DFT results

Task: estimate the BEEF-vdW result for the (110) face of tetragonal Ni8In (space group I4/mmm, no. 139) (film thickness 10.7 Å) (remark: doubtful: it includes the strain energy of another functional's geometry).
Answer: surface energy 2.27 J/m2

Q: What does AM05 give for the (10-10) surface of Ba2SrS3 (space group P-3m1) (7.6 Å film)?
A: The electron affinity is 1.86 eV.

Task: estimate the PET-OMat-S (machine-learned potential) result for the (100) face of tetragonal MnNi2Cu (space group I4/mmm, no. 139) (film thickness 7.2 Å).
Answer: surface energy 2.10 J/m2

Task: estimate the HSE06 result for the (110) face of cubic NaCaCoH6 (space group F-43m, no. 216) (film thickness 4.9 Å).
Answer: calculated band gap 4.82 eV